Computed values

According to LAK on r2SCAN geometries, an O atom (bonded to 1 In, 1 Ga and 1 Zn; 2.53 Å from the defect) at interstitial H (charge -1; as a hydroxyl; nearest metals Ga at 2.4 Å, Ga at 2.4 Å, Zn at 2.6 Å, Zn at 3.1 Å and Zn at 3.1 Å) in amorphous InGaZnO4 (remark: such values missed their lab check; a learned potential made the glass; metals trap two of the electrons, and in HSE06 such forms are almost never as stable as charge +1; includes a lasting rearrangement of the glass) has a quadrupole coupling C_Q of ¹⁷O of 4.77 MHz.